First-principles data

Q: What does PET-MAD-S 1.6+D3(BJ) (machine-learned potential) give for Sc3Ga2N5 (I-4m2)?
A: The volume is 13.0 Å³ per atom.

Q: What does MACE-MPA-0 (machine-learned potential) give for IrIn₂ (Fddd, #70) (-2.25% uniaxial strain parallel to [100])?
A: The energy relative to the unstrained cell is 4.407 meV/atom and the uniaxial stress, positive in tension is -3.142 GPa.